Compound; Symmetry; Functional; Result
rhombohedral HgTlSi5As3; #160; r2SCAN+rVV10; volume 25.0 Å³/atom
rhombohedral Zr2Cu3Be14; #166; r2SCAN; magnetic moment 0.00 μB/atom
tetragonal UNSe; #129; PBE; magnetic moment 0.33 μB/atom
low-temperature red lead; -; r2SCAN+rVV10; bulk modulus 38 GPa